DFT results

amorphous In$_{2}$O$_{3}$, In atom (bonded to 5 O; 3.76 Å from the defect) at interstitial H (charge -1; as H on metal; nearest metals In at 1.8 Å, In at 2.0 Å, In at 3.1 Å, In at 3.2 Å and In at 3.2 Å) by HSE06 on r2SCAN geometries (remark: such values missed their lab check, which had only other elements; a learned potential made the glass; usually not the lowest form at this charge; the sign means little, as η is near 1) → quadrupole coupling C_Q of ¹¹⁵In -281 MHz
amorphous multicomponent oxide with In, Ga and Zn cations in a mole ratio of 1:2:1, In atom (bonded to 5 O and 1 H; to 6 O without the defect; 1.98 Å from the defect) at an O vacancy holding one H (charge -1; as H on metal; the missing O was bonded to 2 In, 1 Ga and 1 Zn; nearest metals Zn at 1.9 Å, In at 2.3 Å, In at 2.3 Å, Ga at 2.5 Å and In at 3.4 Å) by HSE06 on r2SCAN geometries (remark: such values missed their lab check, which had only other elements; a learned potential made the glass; it may ionize in a larger cell; metals trap two of the electrons, and in HSE06 such forms are almost never as stable as charge +1) → quadrupole coupling C_Q of ¹¹⁵In 225 MHz